Calculated properties

EAM (force field) run on Mg5Zr3 [I4/mmm, tetragonal], (001) biaxial strain, ε = -3% finished: cell volume per atom = 20.8 A^3/atom